DFT results

| Compound | Symmetry | Case | Method | Result |
|---|---|---|---|---|
| Mg2IrTcO6 | P2_1/c | temperature: 300 | r²SCAN | share of the heat-carrying phonons' scattering that is by four-phonon collisions at 300 K by the Boltzmann equation in r2SCAN 15.3 %; free path beyond which half of the heat is carried at 300 K by the Boltzmann equation in r2SCAN 14.3 nm |
| ScHf3B8 | P6/mmm | spin-orbit: if heavy | Ziman's formula (on r²SCAN's electron-phonon coupling, with PBEsol's spin-orbit correction) | rise of the phonon-limited resistivity with temperature at 300 K 0.507 % per K |
| Ba3Sc4O9 | R-3 | - | DD-RSH-CAM with spin-orbit coupling | calculated band gap 6.25 eV |
| Co2MnGa2O8 | C2/m | - | r²SCAN+U | calculated band gap 1.69 eV |
| Cs4Te2Se3S | P1 | (01-1) face | r²SCAN+rVV10 | surface energy 0.28 J/m2 |
| LiAg3Si2O6 | C2/m | - | r²SCAN+rVV10 | lattice thermal conductivity in its best direction at 300 K by the Boltzmann equation in r2SCAN 40.48 W/(m K) |
| SbClF6 | C2/m | - | HSE | calculated least direct gap 4.15 eV |
| Hf2Ge3 | Pmmn | - | r²SCAN+rVV10 | formation energy -0.59 eV/atom |
| Hf2BeB3 | P-6m2 | spin-orbit: if heavy | Ziman's formula (on r²SCAN's electron-phonon coupling, with PBEsol's spin-orbit correction) | rise of the phonon-limited resistivity with temperature at 300 K 0.486 % per K |
| Ti2Co3Sn2 | R3m | double counting: fixed, bands: r2scan, kelvin: 600 | r²SCAN+DMFT at 600 K with a fixed double counting | resistivity's change with a tenth of the assumed scattering rate 24 %; paramagnet's electronic thermal conductivity at 600 K by DMFT 2.5 W/(m K) |
| In5As3Se3 | Pmm2 | (110) face | r²SCAN+rVV10 | surface energy 0.68 J/m2 |
| Ba6PdTi2O11 | Immm | - | HSE | calculated band gap 3.53 eV |